DFT results

C at the Σ13(510)[001] symmetric tilt GB in bcc Mo, with 1.32 solute atoms per square nanometre / GGA-PBEsol (remark: the same calculation in r2SCAN missed its lab check) / segregation energy from its most stable site in bulk Mo (negative if bound) (most stable site) -2.66 eV